At the PBEsol level, In4PAs3 (space group P-4m2) shows an a of 4.273 Å and a c-axis lattice parameter of 12.06 Å. At the HSE06 level, the (110) surface of rock-salt BaS (space group Fm-3m) (20.2 Å film) shows a calculated min. direct gap of 2.596 eV. As measured, bulk BaS (NaCl structure, Fm-3m) has a smallest direct gap of 3.94 eV (2 K, at X). At the r²SCAN level, a neutral vacant Ge site (site 2 of 9) in tin germanide (SnGe9) (space group #8) (30-atom host supercell) shows a density of states within about 0.4 eV of the Fermi energy of 0.200 states/eV per atom. At the PBEsol level, Rb2H4ZnCdO2I6 (space group P1) shows a hole effective mass mh* harmonically averaged over directions of 0.827 mₑ and a ΔH_mix relative to RbH2CdOI3 (Cc) and RbH2ZnOI3 (Cc) of -0.710 meV per atom. At the PBE level, Sb on the Ge site (site 2 of 4) in Ge2SiN4 (space group #6) (1-in-8 replacement) (remark: doubtful: it includes the strain energy of another functional's geometry) shows a substitution energy of 4.40 eV. According to PBEsol, a (0 1 0) slab of titanium tantalum silicide (TiTaSi2) (space group #187) (slab thickness = 5.8 Å) has a work function φ of 3.53 eV. At the PBEsol+D3 level, the (100) surface of In3AsSb2 (space group Imm2) (4.6 Å film) (remark: doubtful: it includes the strain energy of another functional's geometry) shows a γ_surf of 0.53 J/m2. According to LDA, a (11-20) slab of NiHgAl4 intermetallic (space group #166) (slab thickness = 6.2 Å) (remark: doubtful: it includes the strain energy of another functional's geometry) has a γ_surf of 1.53 J/m2. According to PET-MAD-S 1.6 (machine-learned potential), Ga substituting for Si (site 1 of 3) in 6H-SiC (space group P63mc) (1 in 24) has a substitution energy of 1.93 eV. At the PW91 level, antifluorite Mg2Ge shows a calculated band gap of 0.19 eV. Experimentally, it has a band gap of 0.57 eV. According to PBEsol, a neutral vacant Te site (site 2 of 4) in Cd3SeTe2 (space group #156) (36-atom supercell, referenced to the pure elements) has a formation enthalpy of 2.41 eV. According to PBE, sodium lithium tantalum oxide (NaLiTa2O6) (space group #146) has a hole effective mass mh* harmonically averaged over directions of 2.646 mₑ. According to PBEsol, Ge on the N site in InGaNAs (space group #156) ((0001) biaxial strain ε∥ = +2.4% (ordered-cell indexing), 1 of 9 sublattice sites) has a density of states within about 0.4 eV of the Fermi energy of 0.270 states/eV per atom. At the PBEsol level, a (0001) slab of MnFe2 intermetallic (space group #164) (slab thickness = 11.9 Å) (remark: doubtful) shows a γ_surf of 3.02 J/m2. According to PET-MAD-S 1.6+D3(BJ) (machine-learned potential), a neutral Hf antisite on the Zr site in Hf2ZrS3Se3 (space group #156) (36-atom supercell, referenced to the pure elements) has a formation enthalpy of 0.01 eV. At the mBJ level, Zr2PbSiO8 (space group #119) (remark: doubtful) shows a hole effective mass mh* harmonically averaged over directions of 1.701 mₑ.